Simulation summary

crystal & case & theory & remark & Gibbs energy of the second intermediate relative to the separated reactants (adduct, 25 °C) [kJ/mol] & Gibbs energy of the third intermediate relative to the separated reactants (adduct, 25 °C) [kJ/mol] \\
\hline
aqueous-phase Si–N bond breaking by H$_{3}$PO$_{4}$ in silicon nitride modeled by the Si(NH$_{2}$)(OH)$_{2}$-NH$_{2}$ cluster & 3 further explicit waters, etchant at 1 mol/L, associative path & LC-ωPBE-D3(BJ)/SMD//B3LYP-D4 & this method missed its lab check & -20.2 & -70.7 \\